r2SCAN with semicore states predicts that a Ga atom (bonded to 4 O at 1.82 to 1.89 Å) in amorphous phase of InGaZnO4 (270 K/ps quench) (defect-free, quenched sample 5) (remark: such values missed their lab check; a learned potential made the glass) has a ⁷¹Ga NMR quadrupolar coupling parameter C_Q of -17.1 MHz.